DFT results

| formula | space group | case | method | remark | result |
|---|---|---|---|---|---|
| Y4Pd12PS15 | No. 155 | - | OFR2 | - | density of states N(E) averaged over approximately EF ± 0.4 eV 0.270 states/eV per atom |
| La5Ru2 | No. 2 | substitutional Au impurity at the Ru site, 1 out of 8 | HSE06 | - | density of states N(E) averaged over approximately EF ± 0.4 eV 0.783 states/eV per atom |
| In2Te | No. 164 | substitutional I impurity at the Te site, 1 out of 9 | HSE06 | doubtful | density of states N(E) averaged over approximately EF ± 0.4 eV 0.213 states/eV per atom |
| Hf3Zr2Ge3 | No. 193 | - | r2SCAN+SOC | - | density of states N(E) averaged over approximately EF ± 0.4 eV 0.482 states/eV per atom |
| famatinite Cu3SbS4 | - | substitutional P impurity at the Sb site, 1 out of 4 | HSE06 | - | density of states N(E) averaged over approximately EF ± 0.4 eV 0.019 states/eV per atom |
| Mg6CuGa | Amm2 | Mn substituting for Mg (site 2 of 4), 1 in 24 | r2SCAN | - | density of states N(E) averaged over approximately EF ± 0.4 eV 0.329 states/eV per atom; spin polarisation near the Fermi level -7.03 %; net spin magnetization integrated over the cell 3.765 Bohr magnetons; maximum local spin moment 3.969 Bohr magnetons |
| MnNi6Zn | P-6m2 | neutral Mn-on-Ni antisite (site 1 of 2), 24-atom cell | PBEsol | - | density of states N(E) averaged over approximately EF ± 0.4 eV 1.130 states/eV per atom; spin polarisation near the Fermi level -4.64 %; net spin magnetization integrated over the cell 19 Bohr magnetons; maximum local spin moment 3.027 Bohr magnetons |
| Y5Sn3 | No. 193 | substitutional Lu impurity at the Y site (15-fold site), 1 out of 20 | r2SCAN | - | density of states N(E) averaged over approximately EF ± 0.4 eV 0.575 states/eV per atom |